{"compound": "Mn3B", "space_group": "Pnma", "system": "cell parameters taken from Mn3C", "method": "r²SCAN", "DOS near EF (about ±0.4 eV) [states/eV per atom]": 1.031}
{"compound": "Ti2CuAl3", "space_group": "P63/mmc", "system": "+1.2% shear strain between [11-20] and [0001]", "method": "HSE06", "DOS near EF (about ±0.4 eV) [states/eV per atom]": 0.360, "spin polarization P close to the Fermi level [%]": -33.98, "maximum local spin moment [μ_B]": 0.819}
{"compound": "Zr3Ta5N6", "space_group": "C2/m", "method": "r2SCAN+SOC", "DOS near EF (about ±0.4 eV) [states/eV per atom]": 0.416}
{"compound": "Nb2NiAl3", "space_group": "P6_3/mmc", "method": "SCAN", "DOS near EF (about ±0.4 eV) [states/eV per atom]": 0.452}
{"compound": "Nb4CoPt3Al4", "space_group": "Pm", "system": "ε_[010] = -2.4%, uniaxial", "method": "r²SCAN", "DOS near EF (about ±0.4 eV) [states/eV per atom]": 0.541, "ΔE vs. the undeformed cell [meV atom⁻¹]": 2.387, "uniaxial stress (+ tensile, − compressive) [GPa]": -1.984}
{"compound": "Y4SiPTeSe", "space_group": "Imma", "system": "C2/m order with 50% unlike pairs", "method": "r²SCAN", "DOS near EF (about ±0.4 eV) [states/eV per atom]": 0.267, "ΔE relative to the P2/m configuration [meV atom⁻¹]": 2.103}
{"compound": "ordered Hf0.25Zr0.75Si2", "space_group": "P-1", "method": "HSE12", "DOS near EF (about ±0.4 eV) [states/eV per atom]": 0.208}
{"compound": "Ta8Nb2Pd", "space_group": "C2/m", "method": "LAK", "DOS near EF (about ±0.4 eV) [states/eV per atom]": 0.884}
{"compound": "Pd2As", "space_group": "Cmc2_1", "system": "under biaxial strain of -1.2% in the (001) plane", "method": "PBEsol", "DOS near EF (about ±0.4 eV) [states/eV per atom]": 0.356, "ΔE vs. the undeformed cell [meV atom⁻¹]": 2.357, "mean in-plane stress σ∥ (positive = tensile) [GPa]": -2.115}
{"compound": "HfZr2Mg3", "space_group": "I4/mmm", "system": "-3% biaxial strain in the (110) plane", "method": "optB88-vdW", "DOS near EF (about ±0.4 eV) [states/eV per atom]": 0.784}
{"compound": "Co2Pt3Pd2", "space_group": "C2/m", "system": "no spin", "method": "optB88-vdW", "DOS near EF (about ±0.4 eV) [states/eV per atom]": 1.946}
{"compound": "Fe6PtPd", "space_group": "Cm", "method": "PBEsol", "DOS near EF (about ±0.4 eV) [states/eV per atom]": 1.195, "spin polarization P close to the Fermi level [%]": -36.28, "maximum local spin moment [μ_B]": 2.680, "ΔE relative to the P4/mmm configuration [meV atom⁻¹]": 0.569}
{"compound": "ordered Hf0.5Ti0.5VSeTe3", "space_group": "P1", "method": "rVV10", "DOS near EF (about ±0.4 eV) [states/eV per atom]": 0.585, "spin polarization P close to the Fermi level [%]": 51.74, "maximum local spin moment [μ_B]": 1.470}
{"compound": "ordered MoPdGe0.5Si0.5", "space_group": "Pmc2_1", "method": "r²SCAN", "DOS near EF (about ±0.4 eV) [states/eV per atom]": 0.709, "G_VRH [GPa]": 70.93, "E_Hill [GPa]": 191.8, "Poisson's ratio (Voigt–Reuss–Hill average)": 0.352, "isotropic aggregate VP [km s⁻¹]": 5.698, "vt (polycrystal) [km s⁻¹]": 2.725}
{"compound": "Ti3VC2P2", "space_group": "P-3m1", "system": "ε_[0001] = +2.4%, uniaxial", "method": "r2SCAN+D3(BJ)", "DOS near EF (about ±0.4 eV) [states/eV per atom]": 0.432, "ΔE vs. the undeformed cell [meV atom⁻¹]": 6.669, "uniaxial stress (+ tensile, − compressive) [GPa]": 7.212}
{"compound": "Pd6Ni2AgSn3", "space_group": "C2/m", "method": "PBEsol", "DOS near EF (about ±0.4 eV) [states/eV per atom]": 0.356}